First-principles data

CH3 adsorbed on the mixed aluminum/scandium-terminated (111) face of Al3Sc already covered with 9.5 carbon atoms per square nanometer, supercell area of 1.16 nm²; rev-vdW-DF2 (remark: the surface itself rearranges; the layer rearranges into a lower form than its reference; an adsorbed state may be short-lived; may include a further rebuilding of the surface); net atoms-in-molecules (AIM) charge of the adsorbate: -0.78 e; ΔΦ (after minus before adsorption): -0.24 eV; highest harmonic wavenumber of the adsorbate: 2936 cm-1
F_O defect in a-Ga-Zn-O (Ga/Zn = 2/1), O site, d(Ga–O) = 1.80, 1.84 Å and d(Zn–O) = 2.13 Å in the defect-free cell; DD-PBE0 (remark: a learned potential made the glass; not checked against measurements; one site in one model; the ion has left its site, so it's more like an interstitial near a neutral vacancy); transition level (+1/-1) below Ec: 0.39 eV
the gas-phase dissociation AsHF2 → AsHF + F; CCSD(T)//ωB97X-D3(BJ) (remark: not checked against measurements); 0 K bond dissociation energy: 4.66 eV
P-3m1 Pt2Al3(01-12) under a thin melt-quenched SiO2 layer, film areal density 40×10¹⁴ cm⁻², averaged over 2 structural models, A = 151 Å²; PBEsol+SOC + Boltzmann transport (remark: the same calculation in r2SCAN missed its lab check on pure metals; a learned potential made the layer); fraction of drift momentum lost in surface scattering, 1 - p (0 if specular): 0.881; ⟨Δρ·d⟩ per surface, average over current directions, thick film: 26.29 μΩ cm nm; resistivity size-effect coefficient per surface, Δρ × t, thick-film limit, transport along [2-1-10]: 21.84 μΩ cm nm; resistivity size-effect coefficient per surface, Δρ × t, thick-film limit, transport along [01-1-1]: 30.72 μΩ cm nm
Al(111) with 3.6 I per nm² on its terrace, etch step *AlI + *I → AlI2(g) (the Al is an adatom, and takes I from the terrace), 1.10 nm² cell; rev-vdW-DF2//r²SCAN+rVV10 (remark: not checked against measurements; another form of the site takes a further ligand with no barrier; the saddle may be that of another motion); barrier height: 0.03 eV
fcc iridium (Fm-3m, cubic), pair made of an iridium vacancy and vanadium at a substitutional site, in the lowest-energy configuration along its migration path; PBEsol (remark: a rival form or path lies close; this method missed its lab check); defect relaxation volume: -6.7 Å3
zircon (ZrSiO4), W(i); r²SCAN with HSE06 band edges (remark: a lower state may be missing; the carriers may be the host's own; a charge may not be stable); minimum stable charge q_min: -4 e
niobium trialuminide (Al$_3$Nb) (I4/mmm), chlorine substitutional on aluminum, Wyckoff position 2b (Al), D0_22 phase; r2SCAN; defect relaxation volume (256-site supercell): 3.5 Å3; separation between the defect atom and its nearest Nb neighbour: 2.68 Å; Bader charge of the Cl defect atom: -0.92 e
gas-phase reaction SiBr2Cl2 → SiBr2Cl + Cl; r²SCAN-D4//PBE0-D3(BJ) (remark: not checked against measurements); enthalpy of reaction at 298 K: 429.4 kJ mol⁻¹
isolated S⁰–Cu⁰ atom pair, lowest electronic state found, relative to the separated-atom limit; scalar-relativistic MP2 (remark: not checked against measurements; less sure, as one determinant describes the pair poorly); interaction energy at a separation of 0.3 Å: 3589.1 eV
the reaction Rh(acac)(CO)* → Rh(acac)* + CO* on Rh(111), acac: acetylacetonate; rev-vdW-DF2 (remark: this method missed its lab check); activation barrier relative to the adsorbed reactant: 0.53 eV
gas-phase ion-pair dissociation e⁻ + ZnHI → ZnH⁺ + I⁻ + e⁻; r²SCAN-D4//ωB97X-D3(BJ) (remark: not checked against measurements); thermochemical reaction threshold ΔE(0 K): 8.50 eV
substitutional P on one Si site 1.9 Å below the Si-terminated TaSi2(10-12) surface; r²SCAN+rVV10 on rescaled rev-vdW-DF2 geometries (remark: the same calculation in rev-vdW-DF2 missed its lab check on pure metals); E_form(P_Si) with respect to PH3(g) − 3/2 H2(g) and solid Si: -0.47 eV; solute segregation energy (zero at the corresponding site 4.2 Å deep, negative where this site is more stable): -0.23 eV
CuAl (C2/m, monoclinic), Co(Cu), Wyckoff position 2a of Cu, monoclinic cell with β = 125°; r2SCAN (remark: not checked against measurements); formation energy relative to the most stable Co site in the extreme Cu-rich limit, where a native defect has zero formation energy: 0.29 eV; formation energy relative to the most stable Co site in the extreme Al-rich limit, where a native defect has zero formation energy: 0.29 eV; relative formation energy of Co (most stable site = 0) at chemical potentials midway between the two limits: 0.29 eV
CaZn2 (P63/mmc, hexagonal), r²SCAN geometry; LAK; ρ₀λ product along a (constant mean free path approximation): 15.7 ×10⁻¹⁶ Ω m²; c-axis ρ₀λ figure of merit in the constant-mean-free-path approximation: 14.2 ×10⁻¹⁶ Ω m²; product of bulk resistivity and electron mean free path ρ0λ (constant λ, conductivity averaged over directions): 15.1 ×10⁻¹⁶ Ω m²
4H-SiC (P63mc), B on C's site next to F on C's site, 4H polytype, charge +1, spin 1/2, on the quasi-cubic site of C and the quasi-cubic site of C, about C1 symmetry, nucleus: Si with 4 C at 1.87 to 1.90 Å, 3.12 Å from the atom with the most spin; HSE06 (remark: this charge is never the stable one; the isotropic part lacks core polarization); ²⁹Si A-tensor principal component of least magnitude: -91.7 MHz; intermediate-magnitude principal value of the ²⁹Si hyperfine tensor: -91.9 MHz; ²⁹Si A-tensor eigenvalue of greatest magnitude: -95.3 MHz
ion-pair production in the gas phase (e + Zn(SH)2 → Zn(SH)⁺ + SH⁻ + e); CCSD(T)//ωB97X-D3(BJ) (remark: not checked against measurements); thermochemical reaction threshold ΔE(0 K): 9.52 eV
an adlayer of atomic P on Al/Ni-terminated NiAl(110), 0.94 nm² cell; RPBE//rev-vdW-DF2 (remark: not checked against measurements); E_form per adsorbate (mean, 14.9 nm⁻², reference states PH3(g), H2(g)): -0.12 eV; E_form per adsorbate (mean, 17.0 nm⁻², reference states PH3(g), H2(g)): -0.07 eV
TaN (P-6m2), interstitial Ni; RPBE on r²SCAN geometries (remark: not checked against measurements); dissolution energy of Ni, referenced to bulk Ni: 6.33 eV
wurtzite AlN with Sc on 16.7% of the cation sites, with the dopants filling whole columns along c, stress-free, Al40Sc8N48 cell, uniform polarization reversal through the layered hexagonal structure; r²SCAN+rVV10 (remark: not checked against measurements); barrier height for polarization switching: 166.9 meV per formula unit; ΔE(reversed − initial), same dopant site occupancy: 0.0 meV per formula unit
am-SiO2 with a surface OH concentration of 4.1 per nm², C atom (in C8H25N4Sn; bonded to 3 H and N; one of 8 alike) of reacted Sn(NMe2)4 (turned into C8H25N4Sn (with H from the slab, on O)), surface coverage 0.69 nm⁻²; r²SCAN ΔSCF on r²SCAN+rVV10 geometries (remark: not checked against measurements; one small patch, and a learned potential made the glass; the surface is metastable, as it has a lower form; other products may be lower); C 1s core-level shift (CLS) referenced to C with 3 H and one N as bonded neighbors in the isolated Sn(NMe2)4 molecule: 0.26 eV; C 1s BE shift (initial-state only, vs. C bound to 3 H and N in TDMASn gas): 0.86 eV; final-state (screening) part of the C 1s shift (relative to C bonded to 3 H and N in gaseous Sn(NMe2)4): -0.60 eV
gas-phase oxidative addition RhCp + CH3OH → RhH(CH3O)Cp; ωB97M-V//ωB97X-D3(BJ) (remark: this method missed its lab check on transition metals' reaction enthalpies); ΔH_rxn at 298 K: -93.5 kJ mol⁻¹; reaction Gibbs free energy (T = 100 °C, p = 1 bar): -27.5 kJ mol⁻¹; reaction Gibbs free energy (T = 200 °C, p = 1 bar): -9.5 kJ mol⁻¹; reaction Gibbs free energy (T = 300 °C, p = 1 bar): 8.4 kJ mol⁻¹; reaction Gibbs free energy (T = 400 °C, p = 1 bar): 26.1 kJ mol⁻¹
a-SiCN:H (39 at.% H, Si36N22C28H54), reaction Si-C + H2 → Si-H + H-C of one molecule with one Si-C bond, one bond of length 1.89 Å, chosen for low product energy, between the attacked Si (bound to 1 H, 1 N and 2 C) and the departing C (bound to 1 H and 3 Si, at 90°, 110° and 146° to the bond); PBE0-D3(BJ) on r²SCAN+rVV10 geometries (remark: the glass is a bond-switching model); calculated Eg(Γ) before the molecule arrives: 5.49 eV; calculated reactant-state energy gap of the cell at the Gamma point (molecule alongside): 5.59 eV; calculated zone-center band gap of the transition-state supercell: 5.50 eV; calculated Γ-point band gap of the product supercell: 5.56 eV
HF2⁻-induced Si–Si cleavage of Si(SiH3)2F-SiH3 in water (cluster model for Si), associative attack at 1 molar etchant, with 3 more water molecules included explicitly; r²SCAN-D4/SMD//B3LYP-D4 (remark: this method missed its lab check); G(reactant complex) − G(separated reactants) at 25 °C: 18.7 kJ mol⁻¹; free energy ΔG of the reaction intermediate referenced to infinitely separated reactants (adduct, 25 °C): 17.1 kJ mol⁻¹; Gibbs energy of the second transition state relative to the separated reactants (Si-F forms, Si-Si breaks and 2 H transfers, 25 °C): 74.0 kJ/mol; ΔG of the product complex vs. separated reactants (25 °C): -89.2 kJ mol⁻¹